Task: estimate the transition-state theory on PBEsol with r²SCAN+rVV10's prefactor result for a lone Re ad-atom on Pt(111) (remark: the same calculation in r2SCAN+rVV10 missed its lab check on barriers).
Answer: per-path rate constant for hopping in the lowest-barrier direction at 25 °C 4200 s⁻¹, per-path rate constant for hopping in the lowest-barrier direction at 100 °C 280000 s⁻¹, per-path rate constant for hopping in the lowest-barrier direction at 250 °C 3.4e+07 s⁻¹ and per-path rate constant for hopping in the lowest-barrier direction at 400 °C 4.9e+08 s⁻¹

Q: What does a mean-field microkinetic model on RPBE//rev-vdW-DF2 (worse than guessing on published processes) give for the thermal ALD recipe for Rh on Rh(111) (Rh(Me-amd)(CO)2 pulse, purge, (CH3)3CNH2 pulse, purge) (doses: 10 Pa for 2 s then 100 Pa for 10 s, with 5 s purges, Me-amd: N,N'-dimethylacetamidinate) (remark: this model missed its lab check; the model has no sink for the precursor's carbon, so any that stays limits growth; self-limited growth, with solid C favoured; not yet steady; growth that counts as self-limited may still rise with the dose)?
A: The net Rh loading per cycle at T = 200 °C is 0.25 atoms/nm² and the net Rh loading per cycle at T = 300 °C is 1.2 atoms/nm².

Q: What does rev-vdW-DF2 give for an ordered monolayer of the carboxylic acid C13H10O2 (R-COOH → RCOO* + H*, R = biphenyl-4-yl, H* on a surface anion) on bare wurtzite ZnO(10-10) (3.98 molecules per nm², 2 per cell) (remark: this kind of calculation missed its lab check; such tilts were far too large)?
A: The average tilt of the tails away from the perpendicular to the surface is 34 degrees.

Task: estimate the B2GP-PLYP-D3(BJ)//ωB97X-D3(BJ) result for the gas-phase dissociation BMe3(thf) → BMe2(thf) + CH3 (thf: tetrahydrofuran) (remark: not checked against measurements).
Answer: bond dissociation energy (BDE) at 0 K 4.15 eV

Task: estimate the r²SCAN+rVV10 result for the band of the C-C stretch of CH3 bonded to C (one mode per cell) at the reacting site after the step O-H* + ZnEt2 → O-ZnEt* + C2H6 on InGaZnO4 (amorphous, surface OH: 6.9 nm⁻²) (1.2 nm² cell) (remark: such values missed their lab check in r2SCAN+rVV10; one small patch, and a learned potential made the glass; noisy force constants; the product may have lower forms).
Answer: harmonic normal-mode frequency 1016 cm-1 and harmonic wavenumber with deuterium substituted for hydrogen 887 cm-1

Task: estimate the r²SCAN+rVV10//rev-vdW-DF2 result for COOH(ads) on C6H6-precovered Mo(321) with a C6H6 areal density of 1.2 × 10^14 cm⁻² (1.67 nm² cell) (remark: the same calculation in rev-vdW-DF2 missed its lab check on clean surfaces).
Answer: formation energy (gas-phase references: H2O, CH4, H2) 0.41 eV

Task: estimate the TASK on r²SCAN+rVV10 geometries result for a short-circuited Mo(110)/Hf0.5Zr0.5O2(001)/Mo(110) capacitor with a polar Pca2_1 film (8 cation planes thick, ordered alloy, bcc Mo strained to fit the film, abrupt single-domain model, polarization counted from cubic fluorite, with Pt in place of the metal of the electrode's first plane at its top interface) (remark: not checked against measurements; an electrode reconstructed; such voltages were far off in lab checks, mostly with the wrong sign).
Answer: built-in potential Vbi (n-type Schottky barrier at the top electrode minus that at the bottom, at D = 0) 1.06 V

Q: What does HSE06 on r²SCAN geometries give for the recoil ejection of H from the surface of hydroxylated monoclinic HfO2(001) with 7.6 bridging OH per nm² (kick along the outward normal to the H atom, which has 1 H-O bond to the surface and is outermost, 1.06 nm² cell at 0 K) (remark: not checked against measurements)?
A: The unrelaxed binding energy of H (cost of removal as a neutral atom, all atoms fixed) is 5.18 eV.

Task: estimate the HSE06 ΔSCF on r²SCAN+rVV10 geometries result for a B atom (in C4H10BO2; bonded to 2 O, and to O of the surface) of the adsorbed product of the step O-H* + B(OEt)3 → O-B(OEt)2* + EtOH on α-cristobalite SiO2(101) with 4.9 single silanols per nm² (coverage 0.61 per nm²) (remark: not checked against measurements; the product may have lower forms).
Answer: core-level B 1s binding-energy shift (relative to B bonded to 3 O in gaseous B(OEt)3) 0.68 eV

Task: estimate the r²SCAN molecular dynamics result for the recoil ejection of S from the surface of bare zinc-blende ZnS(110) (kick along the outward normal to the S atom, which has 4 S-Zn bonds to the surface and lies 2.05 Å below the highest atom, 1.22 nm² cell at 0 K, one trajectory after a recoil of 10.14 eV).
Answer: kinetic energy of the sulfur atom's motion normal to the surface at 7.01 fs into the trajectory 9.08 eV, kinetic energy of the sulfur atom's motion normal to the surface at 14.68 fs into the trajectory 6.86 eV, kinetic energy of the sulfur atom's motion normal to the surface at 23.01 fs into the trajectory 5.28 eV, kinetic energy of the sulfur atom's motion normal to the surface at 32.09 fs into the trajectory 3.86 eV, kinetic energy of the sulfur atom's motion normal to the surface at 43.26 fs into the trajectory 2.64 eV and kinetic energy of the sulfur atom's motion normal to the surface at 56.77 fs into the trajectory 2.20 eV

Q: What does r²SCAN+rVV10 give for zinc blende GaN co-doped with 12.5% Mg and 4.17% Mo on the cation sites (stress-free, one quasi-random Ga40Mg6Mo2N48 cell)?
A: The Bader charge of Ga (average) is 1.64 e, the Bader charge of Mg (average) is 1.69 e, the Bader charge of Mo (average) is 2.24 e and the Bader charge of N (average) is -1.67 e.

Q: What does r²SCAN give for interstitial F at the Σ3 (112)[1-10] symmetric tilt grain boundary in fluorite CoSi2 (one solute atom per 1.04 nm²) (remark: not checked against measurements)?
A: The segregation energy from its most stable form, which pushes one Co off its site into an interstice, in bulk CoSi2 (negative if bound) (most stable site) is -1.34 eV.

Task: estimate the RPBE//r²SCAN+rVV10 result for the reaction AsH2C(CH3)3(g) + CH3* → AsHC(CH3)3* + CH4(g) (exchange with a surface group; the molecule's H atom bonds to the surface group's C atom, and the rest of the molecule stays on the surface) at a surface Ga atom at the trench's edge on otherwise clean GaAs(001)-β2(2×4) (a neighbouring As bears H, 2.55 nm² cell) (remark: not checked against measurements).
Answer: precursor-state adsorption energy before reaction (negative = bound) 0.02 eV, ΔE_rxn from the separated reactants to the separated products 0.07 eV, ΔE_rxn from the separated reactants to the adsorbed products, prior to desorption 0.24 eV and desorption energy of the gaseous product -0.17 eV

Q: What does r²SCAN give for polar orthorhombic (Pca21) HfO2 with Sc on 6.25% of the cation sites and compensating vacancies on 1.56% of the O sites ((111) film at -3% biaxial strain, one quasi-random Hf30Sc2O63 cell, uniform polarization reversal with oxygen crossing the cation planes, through Pbcm) (remark: not checked against measurements)?
A: The activation barrier for ferroelectric switching is 149.5 meV per formula unit, the relative energy of the reversed state (initial state = 0, dopants not redistributed) is 9.3 meV per formula unit and the Ps along c (ΔP/2) is 68.6 μC/cm².

Q: What does G0W0@ωB97X-D3(BJ)//ωB97X-D3(BJ) give for gaseous PMe2(NiPr2) (name: (diisopropylamino)dimethylphosphine)?
A: The binding energy of occupied level 7, counted from the highest, with levels of like energy grouped is 12.8 eV, the binding energy of occupied level 8, counted from the highest, with levels of like energy grouped is 13.6 eV, the binding energy of occupied level 9, counted from the highest, with levels of like energy grouped is 14.1 eV, the binding energy of occupied level 10, counted from the highest, with levels of like energy grouped is 14.3 eV, the binding energy of occupied level 11, counted from the highest, with levels of like energy grouped is 14.6 eV and the binding energy of occupied level 12, counted from the highest, with levels of like energy grouped is 14.9 eV.

Task: estimate the r²SCAN ΔSCF on r²SCAN+rVV10 geometries result for an F atom (bonded to W; F-W 1.83 Å; one of 2 alike) of intact adsorbed WF6 on pristine monoclinic ZrO2(-111) (coverage 0.75 per nm²) (remark: its lab check passed, but had no case like this; at best metastable, as a reacted form is lower; less sure, as electrons probably drifted into a level that the hole pulls down).
Answer: F 1s BE (vs. E_vac of the adsorbate-free surface, one-point calibration to experiment) 691.10 eV